Simulation summary

Calculations on a-Si-Ca-O (cation ratio Si:Ca = 62:38) with r2SCAN+rVV10 (remark: a learned potential made the glass) yield a gravimetric density of 2.703 g cm⁻³, a modulus of elasticity in tension of 70.1 GPa, a mean number of nearest neighbours around a cation of 4.84, a mean bond distance of 2.007 Å and a formation energy per atom (E_form) of -3.14 eV per atom. Calculations on amorphous gallium-germanium-arsenic-selenium (14 at.% Ga, 20 at.% Ge, 21 at.% As and 45 at.% Se) with r2SCAN+rVV10 (remark: a learned potential made the glass) yield a gravimetric density of 4.700 g cm⁻³, a modulus of elasticity in tension of 29.3 GPa, an average coordination number of 3.02, a mean bond distance of 2.455 Å and a formation energy per atom (E_form) of -0.233 eV per atom. Calculations on amorphous Y31Si24Zr24Hf21 oxide with r2SCAN+rVV10 (remark: a learned potential made the glass) yield a gravimetric density of 5.560 g cm⁻³, a modulus of elasticity in tension of 115 GPa, a mean number of nearest neighbours around a cation of 5.85, a mean bond distance of 2.104 Å and a formation energy per atom (E_form) of -3.57 eV per atom. Calculations on cobalt-hafnium-nickel amorphous alloy (67 at.% Co, 19 at.% Hf and 14 at.% Ni) with DFT (r2SCAN) (remark: a learned potential made the glass) yield a gravimetric density of 10.69 g cm⁻³, an average coordination number of 12.4, a mean bond distance of 2.622 Å and a formation energy per atom (E_form) of -0.0816 eV per atom. Calculations on a-(Sn₀.₇Si₀.₃)O₂ with r2SCAN+rVV10 (remark: a learned potential made the glass) yield a gravimetric density of 5.284 g cm⁻³, a modulus of elasticity in tension of 99.2 GPa, a mean number of nearest neighbours around a cation of 5.21, a mean bond distance of 1.959 Å and a formation energy per atom (E_form) of -2.05 eV per atom. With r2SCAN+rVV10, we obtain for a-(In₀.₅₄Ga₀.₃Al₀.₁₆)₂O₃ (remark: a learned potential made the glass) a gravimetric density of 5.964 g cm⁻³, a modulus of elasticity in tension of 116 GPa, a mean number of nearest neighbours around a cation of 5.16, a mean bond distance of 2.039 Å and a formation energy per atom (E_form) of -2.06 eV per atom. With DFT (r2SCAN), we obtain for cobalt-zirconium-phosphorus amorphous alloy (80 at.% Co, 15 at.% Zr and 5 at.% P) (remark: a learned potential made the glass) a gravimetric density of 8.256 g cm⁻³, an average coordination number of 12.3, a mean bond distance of 2.605 Å and a formation energy per atom (E_form) of -0.0894 eV per atom. With DFT (r2SCAN), we obtain for iron-niobium-boron amorphous alloy (65 at.% Fe, 20 at.% Nb and 15 at.% B) (remark: a learned potential made the glass) a gravimetric density of 7.729 g cm⁻³, an average coordination number of 12.1, a mean bond distance of 2.580 Å and a formation energy per atom (E_form) of 0.0646 eV per atom. With r2SCAN+rVV10, we obtain for amorphous germanium-arsenic-selenium (23 at.% Ge, 9 at.% As and 68 at.% Se) (remark: a learned potential made the glass) a gravimetric density of 4.169 g cm⁻³, a modulus of elasticity in tension of 14.2 GPa, an average coordination number of 2.55, a mean bond distance of 2.390 Å and a formation energy per atom (E_form) of -0.146 eV per atom. With r2SCAN+rVV10, we obtain for amorphous germanium-tellurium-selenium (13 at.% Ge, 60 at.% Te and 27 at.% Se) (remark: a learned potential made the glass) a gravimetric density of 5.173 g cm⁻³, a modulus of elasticity in tension of 17.5 GPa, an average coordination number of 2.35, a mean bond distance of 2.618 Å and a formation energy per atom (E_form) of 0.00906 eV per atom. With r2SCAN+rVV10, we obtain for amorphous Ti35La32Zr18Si15 oxide (remark: a learned potential made the glass) a gravimetric density of 4.826 g cm⁻³, a modulus of elasticity in tension of 87.3 GPa, a mean number of nearest neighbours around a cation of 6.04, a mean bond distance of 2.170 Å and a formation energy per atom (E_form) of -3.51 eV per atom. With r2SCAN+rVV10, we obtain for amorphous tin-germanium-selenium (14 at.% Sn, 43 at.% Ge and 43 at.% Se) (remark: a learned potential made the glass) a gravimetric density of 5.195 g cm⁻³, a modulus of elasticity in tension of 38.8 GPa, an average coordination number of 3.16, a mean bond distance of 2.574 Å and a formation energy per atom (E_form) of -0.136 eV per atom. With DFT (r2SCAN), we obtain for cobalt-molybdenum-boron-phosphorus amorphous alloy (69 at.% Co, 6 at.% Mo, 5 at.% B and 20 at.% P) (remark: a learned potential made the glass) a gravimetric density of 8.096 g cm⁻³, an average coordination number of 11.8, a mean bond distance of 2.468 Å and a formation energy per atom (E_form) of -0.111 eV per atom. Calculations on a-In-Hf-O (cation ratio In:Hf = 72:28) with r2SCAN+rVV10 (remark: a learned potential made the glass) yield a gravimetric density of 7.708 g cm⁻³, a modulus of elasticity in tension of 120 GPa, a mean number of nearest neighbours around a cation of 5.89, a mean bond distance of 2.147 Å and a formation energy per atom (E_form) of -2.39 eV per atom. Calculations on amorphous Al50Ge50 oxide with r2SCAN+rVV10 (remark: a learned potential made the glass) yield a gravimetric density of 3.836 g cm⁻³, a modulus of elasticity in tension of 95.3 GPa, a mean number of nearest neighbours around a cation of 4.50, a mean bond distance of 1.797 Å and a formation energy per atom (E_form) of -2.38 eV per atom. Calculations on a-In-Al-Sn-O (cation ratio In:Al:Sn = 59:22:19) with r2SCAN+rVV10 (remark: a learned potential made the glass) yield a gravimetric density of 6.247 g cm⁻³, a modulus of elasticity in tension of 119 GPa, a mean number of nearest neighbours around a cation of 5.50, a mean bond distance of 2.077 Å and a formation energy per atom (E_form) of -2.08 eV per atom.